First-principles data

C1 Zr1 (Fm-3m, cubic), in the ZrN lattice; GGA-PBE; calculated bandgap: 0.00 eV